Within r2SCAN + harmonic transition-state theory, interstitial fluorine diffusion in tetragonal dititanium nitride (Ti₂N) (P4₂/mnm, tetragonal) (fastest diffusion direction [001], 1 bar F₂, dilute limit assumed, compound formation neglected) (remark: not checked against measurements; beyond the dilute limit, so only a formal value) is found to have a common logarithm of the permeability coefficient in atoms per metre per second at 100 °C of 53.9, a common logarithm of the permeability coefficient in atoms per metre per second at 400 °C of 37.7 and a common logarithm of the permeability coefficient in atoms per metre per second at 800 °C of 30.3.

perovskite-phase BaTiO₃ with 2 yttrium substituted for titanium and 1 oxygen vacancy for every 8 formula units (most favorable arrangement found, cell and ions relaxed, space group P1, referred to pseudo-cubic axes a ≤ b ≤ c) was studied in PBEsol (remark: the same calculation in PBEsol on the r2SCAN+rVV10 structure missed its lab check), where its optical dielectric constant along the a axis equals 5.12, its optical dielectric constant along the b axis equals 5.13 and its optical dielectric constant along the c axis equals 5.00.

An oxygen vacancy defect in monoclinic zirconia (P2₁/c, monoclinic) (3-coordinate O site, mean O–Zr bond length 2.09 Å, spin-only moments 1 μB (charge +1) and 0 μB (charge 0), charge 0 in a higher-lying local minimum) was studied in HSE06 (remark: the host also self-traps holes; such values missed their lab check), where its photoluminescence linewidth at 0 K for recombination of a valence-band hole with the defect in charge state 0 equals 0.50 eV.

a vacant Si site near the interface between a pseudomorphic Si₀.₇₅Ge₀.₂₅ layer and its Si(001) substrate (in Si₀.₇₅Ge₀.₂₅, 3.4 Å from interface 1, bonded to 4 Si atoms) was studied in TASK (remark: one site in one model; a nearby site is lower; a lower state of another sort isn't counted; the same calculation in HSE06 missed its lab check), where its thermodynamic charge transition level ε(0/-2) referenced to the Si₀.₇₅Ge₀.₂₅ valence band maximum equals 0.22 eV.

Within LAK ΔSCF on r2SCAN geometries, a Ti atom (bonded to 3 N at 2.08 to 2.09 Å and 2 O at 2.17 to 2.29 Å; 3.5 Å from the defect's centre; in the electrode's outer plane that the polarization points towards) at F on O's site (2.0 Å into the orthorhombic Hf0.5Zr0.5O2 from the electrode's outer plane that the polarization points towards) in a stack of orthorhombic Hf0.5Zr0.5O2 between TiN(111) electrodes with 5.6 more O per nm² (remark: atoms' shifts narrowly missed their lab check; one small model of the interface; the oxide has a head-to-head domain wall) is found to have a Ti 2p chemical shift relative to the same atom in the absence of the defect of -0.16 eV.

Within r2SCAN ΔSCF on r2SCAN+rVV10 geometries, an O atom (bonded to 3 Al of the surface; one of 3 alike) of reacted O3 (split into 3 × O (on Al)) on bare Al(111) (coverage 0.91 per nm²) (remark: its lab check passed, but had no case like this; other products may be lower) is found to have a binding energy of the O 1s photoemission line (zero at the Fermi level, calibrated using one measured line) of 531.13 eV.

Within RPBE on rescaled r2SCAN geometries, a free-standing [110] NW (diameter 0.49 nm) of cubic rhodium aluminide (RhAl) (Pm3̄m, cubic) (6-atom Al₃Rh₃ repeat unit, axial transport at 300 K) (remark: not checked against measurements; gapped, so only thermal carriers conduct and the value is very unsure) is found to have a ballistic conductance of 0.123 G₀, a G_ballistic/A of 0.0491 ×10¹⁵ S/m², a ballistic conductance per unit area normalised by its bulk value of 0.117 and an electrical conductivity normalized to the bulk value for the same constant relaxation time of 0.0525.

A C atom (bonded to 3 H and N; one of 3 alike) of intact adsorbed NMe3 on bare (111)-oriented rhodium surface (1.01 nm⁻² coverage) was studied in r2SCAN ΔSCF on r2SCAN+rVV10 geometries (remark: its lab check passed, but had no case like this), where its binding energy of the C 1s photoemission line (zero at the Fermi level, calibrated using one measured line) equals 285.50 eV.

the gas-phase ion-pair formation e⁻ + AsCl2(SMe) → AsCl(SMe)⁺ + Cl⁻ + e⁻ was studied in CCSD(T)//ωB97X-D3(BJ) (remark: not checked against measurements), where its 0 K thermochemical threshold energy equals 7.21 eV.

Within RPBE//rev-vdW-DF2, the reaction SiH4* → SiH3* + H* on Si-terminated C54-TiSi2(111) precovered with 4.4 CH3CH(CH3)O per nm² (1.36 nm² cell) (remark: the layer has a lower arrangement that the search missed; the surface itself rearranges; counts from the reactant's rearranged layer; the top may be too high, as its layer is in a higher form than the reactant's; the search may have missed a lower arrangement of the layer) is found to have a transition-state level on the energy profile, with the gas-phase reactant as zero of 1.59 eV.

(cyclopentadienyl)tris(dimethylamido)hafnium adsorbed on a full inhibitor layer of acetylacetone (enol) (bound by Hacac + NH2* → C5H7O2* + NH3; 3.4 per nm²), less one molecule per cell, on amorphous Si3N4 with 4.3 NH2 and 4.3 NH per nm² (1.16 nm² cell, gas at 10 Pa) was studied in transition-state theory on HSE06-D3(BJ)//r2SCAN+rVV10 (remark: not checked against measurements; one patch of a glass that a learned potential made; the slab has a lower form; with estimated vibrations), where its base-10 logarithm of the equilibrium fractional coverage of the intact adsorbate at 250 °C, without reactions equals -7.6.

the gas-phase reaction Ti(CH3)2Cp2 → TiCp2 + C2H6 was studied in transition-state theory on ωB97M-V//PBE0-D3(BJ) with Lindemann falloff (remark: this method missed its lab check on main-group rates; the products need a change of spin), where its log10 of the rate constant in s⁻¹ at 300 °C in 100 Pa of N₂ equals -1.9.

Within r2SCAN-D4/SMD//B3LYP-D4 with no outer waters and a literature proton hydration energy, the aqueous deprotonation reaction [Fe(OH)₂(H₂O)₄]⁺ → [Fe(OH)₃(H₂O)₃] + H⁺ (remark: the same calculation in ωB97M-V/SMD missed its lab check; the method's mean absolute error on like measurements is 4.0 log units) is found to have an ionisation constant pKa at 25 °C of 6.4.

Within PBEsol on rescaled r2SCAN geometries, an additional C atom in a-Ta₄N₅ (in one cell, at the highest saddle of the easiest endless path, with nearby atoms N 1.50, Ta 2.02, Ta 2.06, Ta 2.37 Å away, without zero-point energy) (remark: not checked against measurements; for H in metallic glasses such barriers are mostly above the measured ones; a learned potential made the glass) is found to have an activation energy of permeation (per atom, from diamond) of 3.52 eV and a diffusivity activation energy (E_a) of 3.26 eV.

Within PBEsol on r2SCAN geometries, Fe on Zn's site at the inversion domain boundary of the type IDB* on (10-10) in ZnO (P63mc) (charge +1) (remark: not checked against measurements) is found to have a ΔE_seg (site adjacent to the fault plane, nearest position, negative = segregation favored) of 0.026 eV and a segregation energy at the lowest-energy site near the fault (negative = bound) of -0.080 eV.

Within PBE0-D3(BJ)/SMD//B3LYP-D4, the HF + Si(NH₂)₃(OSiF₃) reaction yielding SiF₄ + Si(OH)(NH₂)₃ in water (in pure water, 1 M undissociated molecules, continuum solvation only) (remark: checked against only a few measurements; the continuum hydrates HF too weakly) is found to have a free-energy change ΔG from reactants to products at 25 °C of -0.1 kJ mol⁻¹.

Within LAK on r2SCAN geometries, a Zn atom (bonded to 4 O; 3.03 Å from the defect) (the higher in coupling of 2 such) at interstitial H (charge -1; as H on metal; nearest metals Ga at 1.6 Å, Zn at 2.6 Å, Zn at 2.9 Å, Zn at 3.0 Å and Zn at 3.0 Å) in amorphous In-Ga-Zn oxide (In:Ga:Zn = 1:1:4) (remark: such values missed their lab check; a learned potential made the glass; usually not the lowest form at this charge) is found to have a ⁶⁷Zn quadrupole coupling constant (C_Q) of 13.7 MHz.

A Zn atom (bonded to 4 O at 1.88 to 2.00 Å) in amorphous In-Ga-Zn-O (In:Ga:Zn = 2:1:1) (defect-free, melt-quenched sample 4) was studied in LAK on r2SCAN geometries (remark: such values missed their lab check; a learned potential made the glass), where its ⁶⁷Zn quadrupole coupling constant (C_Q) equals 16.5 MHz.

Within PBE0-D3(BJ)/SMD//B3LYP-D4, the aqueous oxidation of the Si-Si bond of Si(OH)3-SiH3 (a cluster model of silicon) by H2O2 with F⁻ (3 further explicit waters, etchant at 1 mol/L, its parts already together, an alternative to the lowest path found, multistep oxidation) (remark: this method missed its lab check) is found to have a Gibbs free energy barrier at 25 °C (largest rise from the reactants or any preceding minimum) of 68.8 kJ mol⁻¹.

Within r2SCAN, a pair made of an interstitial hydrogen atom and substitutional phosphorus on the carbon site in 4H-silicon carbide (P6₃mc, hexagonal) (lowest-energy structure taken separately for each charge) (remark: the pair may not be bound; not checked against measurements) is found to have a minimum principal component of the elastic dipole tensor, charge state +2, Fermi level at the valence band maximum (positive for expansion) of 20.9 eV, an intermediate principal value of the elastic dipole tensor (positive = expansive) for charge state +2, Fermi level at the VBM of 24.0 eV and a largest principal elastic dipole component, q = +2, Fermi level referenced to and set at the VBM (positive sign for lattice dilation) of 24.8 eV.

Within r2SCAN, an extra Rh atom in amorphous Ru50Ti50 (relaxed from the largest voids, mean over sites) (remark: not checked against measurements; a learned potential made the glass) is found to have an E_sol (ref. bulk Rh) of -0.85 eV and a dissolution energy at the saddle point of the lowest-barrier hop, relative to bulk Rh of 0.40 eV.

Within ωB97M-V/SMD//B3LYP-D4, aqueous [B(OH)2F-OSiH3]⁻ (before any attack on the bond shown by the dash) is found to have a B-O WBO (bond to leaving group) of 0.75, an IAO atomic charge at the B centre of 0.94 e, a q_IAO(leaving O) of -0.94 e, a HOMO level of -10.067 eV and a lowest unoccupied MO energy (orbital may be spatially diffuse) of 0.826 eV.

the elementary step CH₃NH* + * → CH₃N* + H* on Ir(111) was studied in rev-vdW-DF2, where its stretched N-H bond length in the TS geometry (bond breaking) equals 1.37 Å, its imaginary frequency of the transition state (magnitude, rigid slab) equals 1080 cm^-1, its net charge on the adsorbate at the saddle point (Bader partitioning) equals -0.28 e and its ZPE correction to the forward barrier equals -0.17 eV.

Within transition-state theory on HSE06-D3(BJ)//r2SCAN+rVV10, the reaction O-[C3H9Si]* + CoCp2 → O-Co(C5H5)* + [C3H9Si]C5H5 (CoCp2 = bis(cyclopentadienyl)cobalt) at a full inhibitor layer of (dimethylamino)trimethylsilane (bound by SiMe3(NMe2) + H* → SiC3H9* + C2H7N; 2.8 per nm²) on amorphous SiO₂ with 4.1 OH/nm² (10 Pa gas pressure, 1.45 nm² cell) (remark: not checked against measurements; from a constrained structure, not a true saddle; one patch of a glass that a learned potential made; the slab has a lower form; with estimated vibrations) is found to have a decadic logarithm of the rate coefficient in s⁻¹ for reaction out of the adsorbed state at 250 °C of -25.3.